{"formula": "Pb2ZnSi2O7", "sg": "P-421m", "xc": "vdW-DF3-opt2", "theoretical E_gap [eV]": 2.8}
{"formula": "Nd6Cu16Al7", "sg": "Fm-3m", "case": "compare: mixture", "xc": "LDA against the same mixture", "LDA decomposition energy (compound minus competing-phase mixture) [meV per atom]": 33}